With MS-PBEl, we obtain for YTiCu2Pd4 [Pmm2] (remark: doubtful: it includes the strain energy of another functional's geometry) an YTiPd₆–YTiCu₆ mixing energy (Pmm2 endmembers as reference) of -44.41 meV atom⁻¹.
Calculations on YTiCu₃Pd₃ [Pm] with DFT (LDA) (remark: doubtful: it includes the strain energy of another functional's geometry) yield an YTiPd₆–YTiCu₆ mixing energy (Pmm2 endmembers as reference) of -30.02 meV atom⁻¹.